{"formula": "AlH3(N(CH3)3) adsorbed on Al-terminated RuAl(100) precovered with 2.5 (EtCp) per nm²", "case": "1.61 nm² cell", "xc": "RPBE//rev-vdW-DF2", "remark": "the same calculation in rev-vdW-DF2 missed its lab check on clean surfaces; the layer rearranges into a higher form than its reference, and a lower one may exist; the search may have missed a lower arrangement of the layer", "adsorption energy (negative if bound) [eV]": 0.44}
{"formula": "Al-for-Ti substitution at the Σ = 5 (210)[001] symmetric tilt GB in rock-salt-structured TiN", "case": "one solute atom per 0.80 nm²", "xc": "RPBE", "remark": "not checked against measurements", "segregation energy from a substitutional site in bulk TiN (negative if bound) (most stable site) [eV]": -0.02}
{"formula": "interstitial H near the interface of HfO2/SiO2 on Si(001) (model 2)", "case": "0.6 Å into the Si from interface 4, the lower (001) face of Si against SiO2, bonded to 1 O at charge +1, bonded to 1 Hf + 1 Si at charge -1, Fermi level at the VBM of Si, against H2 molecules", "xc": "DFT-HSE06", "remark": "one site in one model; not checked against measurements", "formation energy (charge 0) [eV]": 1.53}
{"formula": "Ti_Sc substitutional defect at the Σ11 (113)/[11̄0] symmetric tilt GB in L1₂ Al₃Sc", "case": "0.9 solute atoms per nm²", "xc": "PBEsol + Landauer transport", "remark": "the same calculation in r2SCAN missed its lab check on pure metals' clean boundaries; may not be converged", "specific resistance added to the clean boundary's [fΩ m²]": -0.010, "specific resistance [fΩ m²]": 1.71, "mean electron reflection probability [%]": 49.5, "Landauer conductance per area [×10¹⁵ S/m²]": 0.2902}
{"formula": "N on O's site with added H near the interface of amorphous SiO2 on amorphous InGaZnO4 (model 2)", "case": "6.4 Å into the amorphous InGaZnO4 from interface 1", "xc": "DFT-r2SCAN", "remark": "one site in one model; the glass itself may hold the carrier; includes a wider rearrangement of the stack; an unsure charge correction; its depth differs with its charge; the same calculation in HSE06 missed its lab check", "transition level above valence band of amorphous InGaZnO4 (+5/0) [eV]": 0.68}
{"formula": "the reaction CH3CH2OH* → CH2CH2OH* + H* on Ru(0001) precovered with 1.3 hfac per nm²", "case": "1.59 nm² cell, hfac: hexafluoroacetylacetonate", "xc": "harmonic transition-state theory on r2SCAN+rVV10//rev-vdW-DF2", "remark": "the same calculation in rev-vdW-DF2 missed its lab check on clean surfaces' barriers; any barrier to entering the layer is left out", "log10 of the reaction probability per collision from the gas (300 °C, if the layer doesn't block it)": 0.0}
{"formula": "interstitial H near the interface of orthorhombic Hf0.5Zr0.5O2(100) on amorphous Al2O3", "case": "6.4 Å into the orthorhombic Hf0.5Zr0.5O2 from interface 1, bonded to 1 O at charge +1, bonded to 1 Hf + 2 Zr at charge -1", "xc": "TASK", "remark": "one site in one model; the same calculation in HSE06 missed its lab check", "transition level above valence band of orthorhombic Hf0.5Zr0.5O2 (+1/-1) [eV]": 3.38}
{"formula": "zinc substituting for hafnium near the interface of amorphous HfO₂ on amorphous InGa₃Zn₂O₈", "case": "1.3 Å into the amorphous HfO2 from interface 2, at a site bonded to 6 O", "xc": "HISS", "remark": "one site in one model; a broken-symmetry spin state; the same calculation in HSE06 missed its lab check", "effective correlation energy U (charge 0) [eV]": 0.67}
{"formula": "hydroxylated m-HfO₂(1̄11) with 2.3 terminal and 2.3 bridging OH groups per nm²", "case": "band of the symmetric Mo-F stretch of F bonded to Mo (one mode per cell) at the reacting site after the step O-H* + MoF6 → O-MoF5* + HF, 1.3 nm² cell", "xc": "rev-vdW-DF2", "remark": "not checked against measurements; other bonds also changed, which the equation doesn't show; the product may have lower forms", "infrared intensity (per cell, field normal to the surface) [km/mol]": 67}
{"formula": "the aqueous cleavage of the Si-O bond of Si(OSi(OH)3)2F-OSi(OH)3 (a cluster model of SiO2) by water (helped by H3PO4)", "case": "3 further explicit waters, etchant at 1 mol/L, associative path", "xc": "ωB97M-V/SMD//B3LYP-D4", "remark": "this method missed its lab check", "electronic energy of the product complex relative to the separated reactants [kJ/mol]": -31.4}
{"formula": "F in-diffusion at Si/Ti-terminated Ti₅Si₃(0001)", "case": "the most weakly bound atom of an adsorbed layer of 10.4 F atoms/nm² (5 per cell), with the others left on the surface, from its most stable site up to 2.15 Å deep to that 2.15 to 4.3 Å deep", "xc": "RPBE + harmonic transition-state theory on rescaled rev-vdW-DF2 geometries and vibrations", "remark": "not checked against measurements", "log10 of the rate constant in s⁻¹ (200 °C)": -2.2, "log10 of the rate constant in s⁻¹ (300 °C)": 0.4, "log10 of the rate constant in s⁻¹ (400 °C)": 2.2}
{"formula": "amorphous ZrO₂ on an amorphous Al₂O₃ substrate", "case": "Zr atom (bonded to 5 O at 2.05 to 2.14 Å; 2.5 Å from the defect's centre; 0.9 Å into the amorphous ZrO2 from the interface) at an O vacancy (charge -1; spin moment 1 μB; 1.9 Å into the amorphous ZrO2 from the interface) in a stack", "xc": "r2SCAN ΔSCF on HSE06 geometries", "remark": "atoms' shifts narrowly missed their lab check; one small model of the interface; the mean of any spin-split line; includes a move of the unpaired electrons, which photoemission may not show", "core-level Zr 3d binding-energy shift (relative to the same atom without the defect) [eV]": -1.98}
{"formula": "amorphous Ga-Zn oxide (Ga:Zn = 1:1)", "case": "O atom (of those within 4 Å) whose 1s level changes most at an O vacancy (charge 0)", "xc": "LAK with a full core hole on r2SCAN geometries", "remark": "such values missed their lab check; a learned potential made the glass; some sites include a lasting rearrangement of the glass", "shift of the onset of the O K-edge absorption (relative to the same atom without the defect, mean over the 4 sites where it's bonded to 3 Ga) [eV]": -0.51, "shift of the onset of the O K-edge absorption (relative to the same atom without the defect, mean over the 6 sites where it's bonded to 1 Ga and 2 Zn) [eV]": -0.34, "shift of the onset of the O K-edge absorption (relative to the same atom without the defect, mean over the 5 sites where it's bonded to 1 Ga and 3 Zn) [eV]": 0.16, "shift of the centroid of the O K-edge absorption (relative to the same atom without the defect, mean over 32 sites) [eV]": 0.04, "shift of the centroid of the O K-edge absorption (relative to the same atom without the defect, lowest of 32 sites) [eV]": -0.46, "shift of the centroid of the O K-edge absorption (relative to the same atom without the defect, highest of 32 sites) [eV]": 0.55}
{"formula": "4H-SiC", "case": "As(Si)–Sc(Si) complex, 4H polytype, charge +1, spin 1/2, on the hexagonal site of Si and the quasi-cubic site of Si, about Cs symmetry, nucleus: Si with 4 C at 1.86 to 1.90 Å, 1.88 Å from the atom with the most spin", "xc": "DFT-HSE06", "remark": "the isotropic part lacks core polarization", "isotropic ²⁹Si hyperfine coupling a [MHz]": 27.8, "axial ²⁹Si hyperfine coupling b (A∥ = a + 2b) [MHz]": 0.49}
{"formula": "an O vacancy near the interface of GeO2 on Ge(001) (model 2)", "case": "1.5 Å into the Ge from interface 1, total charge 0, reaction: Ge-Ge + H2 → Ge-H + H-Ge", "xc": "r2SCAN + transition-state theory with a kT/h prefactor", "remark": "one path at one site in one model; the products have a lower arrangement; not checked against measurements", "log10 of the zero-point-corrected reverse rate per second (at 125 °C)": -2.3, "log10 of the zero-point-corrected reverse rate per second (at 400 °C)": 4.1}
{"formula": "a-SiOₓ with x = 1.75 and one extra Rh atom", "case": "charge 0, mean over cells' lowest sites", "xc": "HSE06 on r2SCAN geometries", "remark": "not checked against measurements; the glass is a bond-switching model", "solution energy (against a free Rh atom) [eV]": -2.23}
{"formula": "beta-Ga₂O₃", "case": "W(Ga), charge +1, spin 1, on the Ga site with 6 O at a mean 2.00 Å, about C1 symmetry, nucleus: Ga with 4 O at 1.82 to 1.86 Å, 3.41 Å from the atom with the most spin", "xc": "DFT-HSE06", "quadrupole coupling eQVzz/h of ⁶⁹Ga [MHz]": -22.7, "field-gradient asymmetry η": 0.88, "net spin on the atom (in its Voronoi cell) [electrons]": 0.006, "net s spin on the atom (in its PAW sphere) [electrons]": 0.003, "net p spin on the atom (in its PAW sphere) [electrons]": 0.004, "net d spin on the atom (in its PAW sphere) [electrons]": 0.001}
{"formula": "Ag_Mo in Mo(111) (site depth 5.2 Å)", "xc": "BEEF-vdW on rescaled rev-vdW-DF2 geometries", "remark": "the same calculation in rev-vdW-DF2 missed its lab check on pure metals", "substitution energy (Ag taken from solid Ag, Mo returned to solid Mo) [eV]": 2.32}
{"formula": "otherwise clean (101̄0)-oriented AlN surface", "case": "reaction H2O(g) + Cl* → OH* + HCl(g) (exchange with a surface group; the molecule's H atom bonds to the surface group's Cl atom, and the rest of the molecule stays on the surface) at a surface Al atom, a neighbouring N bears H, 1.23 nm² cell", "xc": "rev-vdW-DF2//r2SCAN+rVV10", "remark": "not checked against measurements", "adsorption energy before reaction (negative if bound) [eV]": 0.00, "reaction energy (from the separated reactants to the separated products) [eV]": 0.59, "reaction energy (from the separated reactants to the adsorbed products, before desorption) [eV]": -0.13, "desorption energy of the gaseous product [eV]": 0.72}
{"formula": "a-Ga-Zn-O (cation ratio Ga:Zn = 5:1)", "case": "14 O atoms (those within 4 Å of the defect) at an O vacancy (charge 0; the missing O was bonded to 3 Ga; nearest metals Ga at 1.6 Å, Ga at 1.7 Å, Ga at 2.1 Å, Zn at 2.8 Å and Ga at 3.0 Å)", "xc": "DFT-r2SCAN", "remark": "not checked against measurements; a learned potential made the glass", "mean initial-state O 1s binding-energy shift (relative to the same atoms without the defect) [eV]": -0.07}
{"formula": "a-In-Ga-O (cation ratio In:Ga = 2:1)", "case": "O atom (bonded to 1 In and 2 Ga; 3.86 Å from the defect) at interstitial H (charge -1; as H on metal; nearest metals In at 1.8 Å, In at 1.8 Å, Ga at 3.0 Å, Ga at 3.1 Å and In at 3.3 Å)", "xc": "DFT-r2SCAN", "remark": "such values missed their lab check; a learned potential made the glass; usually not the lowest form at this charge", "quadrupole coupling C_Q of ¹⁷O [MHz]": 3.07, "field-gradient asymmetry η": 0.84}
{"formula": "hydroxylated (1̄11) face of monoclinic-phase ZrO₂ bearing 4.5 bridging OH groups per square nanometer", "case": "C atom (bonded to 3 H and C; one of 4 alike) of intact adsorbed Hf(NEtMe)4, coverage 0.75 per nm²", "xc": "r2SCAN ΔSCF on r2SCAN+rVV10 geometries", "remark": "not checked against measurements; at best metastable, as a reacted form is lower; a bond of the surface opens", "core-level C 1s binding-energy shift (relative to C bonded to 3 H and C in gaseous Hf(NEtMe)4) [eV]": -0.73, "initial-state part of the C 1s shift (relative to C bonded to 3 H and C in gaseous Hf(NEtMe)4) [eV]": 0.15, "final-state (screening) part of the C 1s shift (relative to C bonded to 3 H and C in gaseous Hf(NEtMe)4) [eV]": -0.88}
{"formula": "AlSb (F-43m) with Zn on 3.12% of the Al sites (5.4×10²⁰ cm⁻³)", "case": "periodic array of neutral dopants, at the undoped r2SCAN+rVV10 lattice, no spin-orbit coupling", "xc": "TASK on r2SCAN geometries", "remark": "not checked against measurements", "energy of the conduction valley at L relative to the band edge (undoped host) [eV]": 0.373, "change on doping in the energy of the conduction valley at L relative to the band edge [eV]": -0.012, "energy of the conduction valley at Γ relative to the band edge (undoped host) [eV]": 0.956, "change on doping in the energy of the conduction valley at Γ relative to the band edge [eV]": -0.023}
{"formula": "Hf1 N1", "sg": "Fm3̄m, no. 225", "case": "vacancy-assisted antimony migration, on N's site, paired with a vacancy of N, rich limits set by the pure elements or spontaneous vacancies, ignoring other compounds", "xc": "PBEsol on r2SCAN geometries", "remark": "the same calculation in r2SCAN missed its lab check; diffusion in real samples may be far faster", "activation energy of diffusion with equilibrium vacancies (Hf-rich) [eV]": 2.96, "activation energy of diffusion with equilibrium vacancies (N-rich) [eV]": 4.85}
{"formula": "amorphous indium gallium zinc oxide with an atomic ratio of In:Ga:Zn = 1:3:6", "case": "Zn atom (bonded to 4 O; 3.93 Å from the defect) at an O vacancy (charge 0; the missing O was bonded to 4 Zn; nearest metals Zn at 1.6 Å, Zn at 1.8 Å, Zn at 1.9 Å, Zn at 2.6 Å and Ga at 3.5 Å)", "xc": "HSE06 on r2SCAN geometries", "remark": "such values missed their lab check; a learned potential made the glass", "quadrupole coupling C_Q of ⁶⁷Zn [MHz]": 29.2}
{"formula": "heavily doped InAs (F-43m) with 1.56% substitution of In by Y ([Y] = 2.8×10²⁰ cm⁻³)", "case": "periodic array of neutral dopants, at the undoped r2SCAN+rVV10 lattice, no spin-orbit coupling", "xc": "TASK on r2SCAN geometries", "remark": "not checked against measurements", "mean energy of the Y d level in the conduction band (above the valence band edge) [eV]": 2.72, "bottom of the Y d level in the conduction band (above the valence band edge) [eV]": 2.60, "top of the Y d level in the conduction band (above the valence band edge) [eV]": 2.88, "filling of the Y d level in the conduction band [%]": 0.0, "share on Y of the Y d level in the conduction band [%]": 36}
{"formula": "bare amorphous Al2O3", "case": "reaction AlCl3(PMe3)2* + 3 H* (on O) → Al vacancy holding 3 H + AlCl3(PMe3)2(g) at a top Al atom (originally bonded to 3 O), 1.11 nm² cell", "xc": "ωB97M-V//r2SCAN+rVV10", "remark": "not checked against measurements; a state may be metastable; crowded by its periodic images; one patch of a glass that a learned potential made", "desorption energy of the etch product [eV]": 2.23}
{"formula": "a-In-Zn-O (cation ratio In:Zn = 1:1)", "case": "O atom (neighbours Zn at 1.92 Å (which has 4 O), Zn at 2.00 Å (5 O), In at 2.09 Å (5 O), Zn at 2.16 Å (6 O)), defect-free, quenched sample 6", "xc": "HSE06 ΔSCF on r2SCAN geometries", "remark": "not checked against measurements; a learned potential made the glass", "core-level O 1s binding-energy shift (relative to its element's mean in the defect-free film) [eV]": -0.23}
{"formula": "SiH₃CH₃ adsorbed on the silicon-terminated (112) face of tetragonal MoSi₂ already covered with 16.9 fluorine atoms per square nanometer", "case": "1.24 nm² cell", "xc": "RPBE//rev-vdW-DF2", "remark": "the same calculation in rev-vdW-DF2 missed its lab check on clean surfaces; the surface itself rearranges; the layer has a lower arrangement that the search missed; may include a further rebuilding of the surface", "adsorption energy (negative if bound) [eV]": 0.10, "change in adsorption energy from the clean surface (positive if weaker) [eV]": -0.04}
{"formula": "Te1 Zn1", "case": "Pt(Zn)", "xc": "DD-RSH-CAM", "zero phonon line (electron capture at charge 0) [eV]": 1.64, "relaxation energy (electron capture at charge 0) [eV]": 0.22, "mean phonon energy (electron capture at charge 0) [meV]": 17, "lower bound on the Huang Rhys factor (electron capture at charge 0)": 12.9, "classical barrier to nonradiative capture (electron capture at charge 0) [eV]": 2.33, "emission peak if radiative (electron capture at charge 0) [eV]": 1.43}
{"formula": "oxidation of the Si–H bond of SiF₃-H in aqueous H₂O₂/NH₃ solution", "case": "3 further explicit waters, etchant at 1 mol/L, its parts already together, multistep oxidation", "xc": "r2SCAN-D4/SMD//B3LYP-D4", "remark": "this method missed its lab check; the change with temperature is unreliable", "log10 of the Eyring rate per bond in s⁻¹ (80 °C, 1 mol/L of preassociated etchant)": 7.0}
{"formula": "the reaction H2* → 2 H* on Si-terminated tetragonal WSi2(112) precovered with 7.2 F per nm²", "case": "1.24 nm² cell", "xc": "rev-vdW-DF2", "remark": "this method missed its lab check on clean surfaces' barriers; the surface itself rearranges; may include a further rebuilding of the surface", "activation barrier from the adsorbed reactant [eV]": 1.03, "reverse activation barrier from the separately adsorbed products [eV]": 1.53, "energy of the transition state relative to the gas-phase reactant [eV]": 0.94, "energy of the transition state less that on the clean surface, both relative to the gas [eV]": 0.35}